DFT results

NaEuZn<sub>2</sub> (P4/mmm) by DFT (PBEsol) (remark: not the ground state; doubtful) -> mean Fermi velocity 3.692 10⁵ m/s, spin polarisation near the Fermi level 15.25 %
MgRuP<sub>2</sub> (R3m) by DFT (PBE) -> mean Fermi velocity 3.335 10⁵ m/s
InGaAsBi (P3m1), on the lattice of InGaAsSb by PBEsol+D3(BJ) -> mean Fermi velocity 3.435 10⁵ m/s
Al3Co (Pm-3m) by DFT (PBE) (remark: doubtful) -> mean Fermi velocity 5.351 10⁵ m/s
SnCdS<sub>2</sub> (P4/mmm) by r2SCAN meta-GGA (remark: doubtful) -> mean Fermi velocity 6.912 10⁵ m/s
LaAlGe (P-6m2) by PBEsol+SOC -> mean Fermi velocity 3.693 10⁵ m/s
AgGaO<sub>2</sub> (R3m) by rev-vdW-DF2 -> mean Fermi velocity 1.293 10⁵ m/s
Au3Zn (Pm-3m), on the lattice of Au3Cd by DFT (PBEsol) (remark: doubtful) -> mean Fermi velocity 9.841 10⁵ m/s
FeCo3 (Pmm2), -3% biaxial strain in the (010) plane, other dimensions held by DFT (PBE) -> mean Fermi velocity 2.309 10⁵ m/s, largest spin moment on one atom 2.401 μB, energy relative to the unstrained cell 34.13 meV/atom, mean in-plane stress, positive in tension -17.89 GPa
BiSb (P4/mmm), Pm starting geometry by DFT (PBEsol) (remark: doubtful) -> mean Fermi velocity 13.09 10⁵ m/s
Mg<sub>2</sub>TlAl (F-43m) by DFT (PBEsol) (remark: doubtful) -> mean Fermi velocity 9.198 10⁵ m/s
simple cubic Sb by PBE+D3(BJ) -> mean Fermi velocity 15.78 10⁵ m/s
In<sub>2</sub>NSb (P3m1) by DFT-LDA (remark: doubtful) -> mean Fermi velocity 3.566 10⁵ m/s
In<sub>2</sub>Cu (P4/mmm), P = 20 GPa by DFT (PBEsol) (remark: doubtful) -> mean Fermi velocity 11.55 10⁵ m/s
Ni3Pd (Fm-3m), at 4 GPa by r2SCAN meta-GGA (remark: doubtful) -> mean Fermi velocity 3.530 10⁵ m/s
ScTaFe<sub>2</sub> (Fm-3m), keeping the TiTaFe<sub>2</sub> lattice by r2SCAN meta-GGA -> mean Fermi velocity 3.240 10⁵ m/s, shear modulus (Hill average) 111.8 GPa, Young's modulus (Hill average) 286.8 GPa, elastic constant C11 424.8 GPa, elastic constant C12 117.0 GPa, elastic constant C44 90.08 GPa
TiMoN2 (P-6m2), at 4 GPa by r2SCAN meta-GGA -> mean Fermi velocity 2.466 10⁵ m/s
EuMnO<sub>2</sub> (R-3m), ε<sub>biax</sub> = +1% in the (0001) plane by DFT (PBE) (remark: not the ground state) -> mean Fermi velocity 1.269 10⁵ m/s, largest spin moment on one atom 6.461 μB, energy relative to the unstrained cell 1.638 meV/atom, mean in-plane stress, positive in tension 1.945 GPa
ZrAl2Sn (Pmm2), +1% uniaxial strain along [100] by DFT (PBE) (remark: doubtful) -> mean Fermi velocity 4.758 10⁵ m/s
NiCu (Cmmm) by DFT (PBE) -> mean Fermi velocity 3.202 10⁵ m/s, energy relative to the P4/mmm structure 13.43 meV/atom
MoSiC2 (P3m1), +3% biaxial strain in the (10-10) plane by WC -> mean Fermi velocity 3.406 10⁵ m/s
hcp Re (P6<sub>3</sub>/mmc) by DFT-LDA (remark: doubtful) -> mean Fermi velocity 5.310 10⁵ m/s
HfMoN<sub>2</sub> (P-3m1) by r2SCAN meta-GGA (remark: doubtful) -> mean Fermi velocity 3.573 10⁵ m/s
Ru<sub>2</sub>PtNi (P3m1), ε<sub>biax</sub> = -0.5% in the (0001) plane by DFT-LDA -> mean Fermi velocity 3.192 10⁵ m/s
V2CSi (R-3m), +2.25% biaxial strain in the (0001) plane by DFT (PBEsol) -> mean Fermi velocity 2.960 10⁵ m/s, energy relative to the unstrained cell 9.976 meV/atom, mean in-plane stress, positive in tension 6.093 GPa
Ti2Ag (I4/mmm), on the lattice of Zr2Ag by DFT (PBE) -> mean Fermi velocity 3.074 10⁵ m/s
MnTe (P6<sub>3</sub>/mmc), P = 4 GPa by DFT (PBEsol) -> mean Fermi velocity 2.794 10⁵ m/s, largest spin moment on one atom 3.325 μB; vs experimental value: MnTe (NiAs type, P63/mmc) at ambient pressure: ordered moment 5 μB (for Mn)
In<sub>3</sub>Ge (Fm-3m) by PW91 -> mean Fermi velocity 12.06 10⁵ m/s
Ag (Fm-3m) by PBE+D3(BJ) -> mean Fermi velocity 14.37 10⁵ m/s
NbN (Fm-3m) by DFT (PBE) (remark: doubtful) -> mean Fermi velocity 8.174 10⁵ m/s
WSi<sub>2</sub> (Fm-3m) by DFT (PBEsol) -> mean Fermi velocity 4.849 10⁵ m/s
WMo2 (P-3m1) by DFT (PBE) (remark: doubtful) -> mean Fermi velocity 7.415 10⁵ m/s